DFT results

P4/mbm KAlF4(001) on Pnna GeAsSe(001) was studied in r²SCAN+rVV10 with HSE06 band edges, where its valence band offset ΔEv (positive if lower in GeAsSe) equals -2.39 eV and its conduction band offset ΔEc (positive if lower in GeAsSe) equals 5.04 eV.